Simulation summary

crystal; symmetry; system; functional; remark; result
β-Ga2O3; C2/m, monoclinic; substitutional Ce impurity at the Ga site, Wyckoff position 4i, 6-fold coordinated by O, average bond length 2.00 Å; DD-RSH-CAM; not checked against measurements; "0–0 transition energy for hole capture starting from charge state 0 4.37 eV; lattice reorganization energy λ (h⁺ capture, initial q = 0) 1.28 eV; average vibrational quantum for hole capture by a center of charge 0 74 meV; lower bound to the Huang-Rhys S factor for hole capture at a centre in charge state 0 17.2; classical activation barrier to radiationless hole capture at a centre of charge 0 1.86 eV; peak photon energy emitted if hole capture by the 0 charge state is radiative 3.09 eV"
cubic SrTiO3; Pm-3m; Fe on Sr's site; hybrid DFT (HSE06); this method missed its lab check on levels; "0–0 transition energy for hole capture starting from charge state 0 2.05 eV; lattice reorganization energy λ (h⁺ capture, initial q = 0) 1.07 eV; average vibrational quantum for hole capture by a center of charge 0 62 meV; lower bound to the Huang-Rhys S factor for hole capture at a centre in charge state 0 17.3; classical activation barrier to radiationless hole capture at a centre of charge 0 0.22 eV; peak photon energy emitted if hole capture by the 0 charge state is radiative 0.98 eV"
h-BN; P63/mmc; interstitial Ru; r²SCAN+rVV10 with HSE06 band edges; a lower state may be missing; "zero-phonon line energy E_ZPL for capture of an electron by the defect with charge +1 2.82 eV; lattice reorganization energy λ (e⁻ capture, initial q = +1) 0.73 eV; mean energy of the phonons coupled to electron capture by a center of charge +1 91 meV; lower-bound estimate of the Huang–Rhys parameter S for electron trapping in charge state +1 8.0; classical NMP barrier (e⁻ capture, initial charge state +1) 1.49 eV; photoluminescence linewidth at 300 K for recombination of a conduction-band electron with the defect in charge state +1 0.63 eV"
fluorite CaF2; -; interstitial Cl atom; r²SCAN with HSE06 band edges; a lower state may be missing; "zero-phonon line energy E_ZPL for capture of an electron by the defect with charge 0 6.94 eV; lattice reorganization energy λ (e⁻ capture, initial q = 0) 2.70 eV; photoluminescence linewidth at 300 K for recombination of a conduction-band electron with the defect in charge state 0 0.97 eV"
4H-SiC; -; substitutional Sr impurity at the Si site, Wyckoff 2a site, 4-fold coordinated by C, mean neighbour distance 1.88 Å; r²SCAN with HSE06 band edges; -; "zero-phonon line energy E_ZPL for capture of an electron by the defect with charge 0 1.70 eV; lattice reorganization energy λ (e⁻ capture, initial q = 0) 0.33 eV; mean energy of the phonons coupled to electron capture by a center of charge 0 71 meV; lower-bound estimate of the Huang–Rhys parameter S for electron trapping in charge state 0 4.7; classical NMP barrier (e⁻ capture, initial charge state 0) 1.43 eV; photoluminescence linewidth at 300 K for recombination of a conduction-band electron with the defect in charge state 0 0.38 eV"
monoclinic HfO2; -; substitutional Se impurity at the O site, 4e Wyckoff site with mixed coordination by hafnium (3) and oxygen (1), ⟨d⟩ = 2.19 Å over all neighbours; r²SCAN with HSE06 band edges; -; "zero-phonon line energy E_ZPL for capture of an electron by the defect with charge +2 3.29 eV; lattice reorganization energy λ (e⁻ capture, initial q = +2) 2.25 eV; photoluminescence linewidth at 300 K for recombination of a conduction-band electron with the defect in charge state +2 0.90 eV"
zinc-blende AlAs; F-43m, cubic; substitutional Bi impurity at the Al site; hybrid DFT (HSE06); -; "0–0 transition energy for hole capture starting from charge state 0 1.07 eV; lattice reorganization energy λ (h⁺ capture, initial q = 0) 0.20 eV; average vibrational quantum for hole capture by a center of charge 0 37 meV; classical activation barrier to radiationless hole capture at a centre of charge 0 0.97 eV; peak photon energy emitted if hole capture by the 0 charge state is radiative 0.87 eV; photoluminescence linewidth at 300 K for recombination of a valence-band hole with the defect in charge state 0 0.26 eV"
hexagonal GaN; -; substitutional Ta impurity at the Ga site; hybrid DFT (HSE06); -; "0–0 transition energy for hole capture starting from charge state +1 3.00 eV; lattice reorganization energy λ (h⁺ capture, initial q = +1) 0.64 eV; average vibrational quantum for hole capture by a center of charge +1 84 meV; lower bound to the Huang-Rhys S factor for hole capture at a centre in charge state +1 7.6; classical activation barrier to radiationless hole capture at a centre of charge +1 2.18 eV; peak photon energy emitted if hole capture by the +1 charge state is radiative 2.36 eV"